Computed values

r2SCAN meta-GGA run on ordered K2Na0.25Li0.75Sb (space group No. 44) finished: hole mass (harmonic mean over directions) = 0.740 m_e
rVV10 run on C6H4N2Se (space group No. 14) (remark: doubtful) finished: hole mass (harmonic mean over directions) = 3.438 m_e